First-principles data

cubic RbNi2F6 (Fd-3m, No. 227) by r2SCAN+U => interband part of Im ε(ω) at a photon energy of 0.5 eV 12, interband part of Im ε(ω) at a photon energy of 0.75 eV 3.5, interband part of Im ε(ω) at a photon energy of 1 eV 1.8, interband part of Im ε(ω) at a photon energy of 1.25 eV 0.40, interband part of Im ε(ω) at a photon energy of 1.5 eV 0.07, interband part of Im ε(ω) at a photon energy of 2 eV 0.32
VMoNi4 (C2/m) by r²SCAN => interband part of Im ε(ω) at a photon energy of 0.5 eV 48, interband part of Im ε(ω) at a photon energy of 0.75 eV 41, interband part of Im ε(ω) at a photon energy of 1 eV 38, interband part of Im ε(ω) at a photon energy of 1.25 eV 41, interband part of Im ε(ω) at a photon energy of 1.5 eV 39, interband part of Im ε(ω) at a photon energy of 2 eV 35
tetragonal V2CrNi (P4/mmm, No. 123) by r²SCAN => interband part of Im ε(ω) at a photon energy of 0.5 eV 79, interband part of Im ε(ω) at a photon energy of 0.75 eV 47, interband part of Im ε(ω) at a photon energy of 1 eV 38, interband part of Im ε(ω) at a photon energy of 1.25 eV 33, interband part of Im ε(ω) at a photon energy of 1.5 eV 26, interband part of Im ε(ω) at a photon energy of 2 eV 23
tetragonal Y2ScPd2 (P4/mbm, No. 127) by r²SCAN => interband part of Im ε(ω) at a photon energy of 0.5 eV 89, interband part of Im ε(ω) at a photon energy of 0.75 eV 50, interband part of Im ε(ω) at a photon energy of 1 eV 36, interband part of Im ε(ω) at a photon energy of 1.25 eV 27, interband part of Im ε(ω) at a photon energy of 1.5 eV 24, interband part of Im ε(ω) at a photon energy of 2 eV 16
hexagonal Ti2Fe3Si (P63/mmc, No. 194) by r²SCAN => interband part of Im ε(ω) at a photon energy of 3 eV 18, interband part of Im ε(ω) at a photon energy of 5 eV 7.2
monoclinic Y6P2Se3S (C2/m, No. 12) by r²SCAN => interband part of Im ε(ω) at a photon energy of 0.5 eV 36, interband part of Im ε(ω) at a photon energy of 0.75 eV 7.8, interband part of Im ε(ω) at a photon energy of 1 eV 5.7, interband part of Im ε(ω) at a photon energy of 1.25 eV 14, interband part of Im ε(ω) at a photon energy of 1.5 eV 6.0, interband part of Im ε(ω) at a photon energy of 2 eV 2.4
monoclinic BaZrZnAs3 (P21/m, No. 11) by r2SCAN+rVV10 => interband part of Im ε(ω) at a photon energy of 3 eV 7.7, interband part of Im ε(ω) at a photon energy of 5 eV 11
tetragonal Y5Ru4Ga (P4/mmm, No. 123) by r²SCAN => interband part of Im ε(ω) at a photon energy of 0.5 eV 37, interband part of Im ε(ω) at a photon energy of 0.75 eV 11, interband part of Im ε(ω) at a photon energy of 1 eV 14, interband part of Im ε(ω) at a photon energy of 1.25 eV 15, interband part of Im ε(ω) at a photon energy of 1.5 eV 14, interband part of Im ε(ω) at a photon energy of 2 eV 12
tetragonal CaNi4As3 (P4/mmm, No. 123) by r²SCAN => interband part of Im ε(ω) at a photon energy of 3 eV 9.8, interband part of Im ε(ω) at a photon energy of 5 eV 6.9
TiPtCu (Cmcm) by r²SCAN => interband part of Im ε(ω) at a photon energy of 3 eV 22, interband part of Im ε(ω) at a photon energy of 5 eV 9.5
cubic LaYIrPd (F-43m, No. 216) by r²SCAN => interband part of Im ε(ω) at a photon energy of 0.5 eV 21, interband part of Im ε(ω) at a photon energy of 0.75 eV 12, interband part of Im ε(ω) at a photon energy of 1 eV 22, interband part of Im ε(ω) at a photon energy of 1.25 eV 27, interband part of Im ε(ω) at a photon energy of 1.5 eV 26, interband part of Im ε(ω) at a photon energy of 2 eV 15
orthorhombic Y2InBi (Cmcm, No. 63) by r2SCAN+rVV10 => interband part of Im ε(ω) at a photon energy of 3 eV 11, interband part of Im ε(ω) at a photon energy of 5 eV 10
LaRuIr2Al4 (R-3m) by r²SCAN => interband part of Im ε(ω) at a photon energy of 0.5 eV 30, interband part of Im ε(ω) at a photon energy of 0.75 eV 32, interband part of Im ε(ω) at a photon energy of 1 eV 29, interband part of Im ε(ω) at a photon energy of 1.25 eV 29, interband part of Im ε(ω) at a photon energy of 1.5 eV 21, interband part of Im ε(ω) at a photon energy of 2 eV 12
monoclinic Cu3Au2Ga2 (C2/m, No. 12) by r²SCAN => interband part of Im ε(ω) at a photon energy of 0.5 eV 81, interband part of Im ε(ω) at a photon energy of 0.75 eV 67, interband part of Im ε(ω) at a photon energy of 1 eV 47, interband part of Im ε(ω) at a photon energy of 1.25 eV 32, interband part of Im ε(ω) at a photon energy of 1.5 eV 22, interband part of Im ε(ω) at a photon energy of 2 eV 15
cubic Cu3MgCo4O12 (Im-3, No. 204) by r2SCAN+U => interband part of Im ε(ω) at a photon energy of 0.5 eV 1.9, interband part of Im ε(ω) at a photon energy of 0.75 eV 0.87, interband part of Im ε(ω) at a photon energy of 1 eV 0.77, interband part of Im ε(ω) at a photon energy of 1.25 eV 2.8, interband part of Im ε(ω) at a photon energy of 1.5 eV 4.0, interband part of Im ε(ω) at a photon energy of 2 eV 5.0
orthorhombic PdZn4 (Cmmm, No. 65) by r²SCAN => interband part of Im ε(ω) at a photon energy of 0.5 eV 52, interband part of Im ε(ω) at a photon energy of 0.75 eV 35, interband part of Im ε(ω) at a photon energy of 1 eV 22, interband part of Im ε(ω) at a photon energy of 1.25 eV 24, interband part of Im ε(ω) at a photon energy of 1.5 eV 25, interband part of Im ε(ω) at a photon energy of 2 eV 22
tetragonal Sr2Rh4Sn3Bi (P-4m2, No. 115) by r²SCAN => interband part of Im ε(ω) at a photon energy of 3 eV 7.4, interband part of Im ε(ω) at a photon energy of 5 eV 7.2
orthorhombic LaY2As3 (Immm, No. 71) by r2SCAN+rVV10 => interband part of Im ε(ω) at a photon energy of 3 eV 9.3, interband part of Im ε(ω) at a photon energy of 5 eV 9.1
orthorhombic SrIrIn4 (Pmma, No. 51) by r²SCAN => interband part of Im ε(ω) at a photon energy of 0.5 eV 27, interband part of Im ε(ω) at a photon energy of 0.75 eV 13, interband part of Im ε(ω) at a photon energy of 1 eV 19, interband part of Im ε(ω) at a photon energy of 1.25 eV 21, interband part of Im ε(ω) at a photon energy of 1.5 eV 32, interband part of Im ε(ω) at a photon energy of 2 eV 33
orthorhombic Y2AuZn5 (Cmcm, No. 63) by r²SCAN => interband part of Im ε(ω) at a photon energy of 3 eV 7.5, interband part of Im ε(ω) at a photon energy of 5 eV 7.3
BaMgRu2Ge2 (P4mm) by r²SCAN => interband part of Im ε(ω) at a photon energy of 3 eV 8.3, interband part of Im ε(ω) at a photon energy of 5 eV 9.3
trigonal SrGaSn (P3m1, No. 156) by r²SCAN => interband part of Im ε(ω) at a photon energy of 0.5 eV 0.18, interband part of Im ε(ω) at a photon energy of 0.75 eV 3.6, interband part of Im ε(ω) at a photon energy of 1 eV 8.3, interband part of Im ε(ω) at a photon energy of 1.25 eV 7.9, interband part of Im ε(ω) at a photon energy of 1.5 eV 11, interband part of Im ε(ω) at a photon energy of 2 eV 20
LaPtSb (P63/mmc) by r2SCAN+rVV10 => interband part of Im ε(ω) at a photon energy of 3 eV 13, interband part of Im ε(ω) at a photon energy of 5 eV 8.1
rhombohedral Ca2LaAg2Sn2 (R-3m, No. 166) by r²SCAN => interband part of Im ε(ω) at a photon energy of 0.5 eV 15, interband part of Im ε(ω) at a photon energy of 0.75 eV 9.8, interband part of Im ε(ω) at a photon energy of 1 eV 11, interband part of Im ε(ω) at a photon energy of 1.25 eV 18, interband part of Im ε(ω) at a photon energy of 1.5 eV 21, interband part of Im ε(ω) at a photon energy of 2 eV 17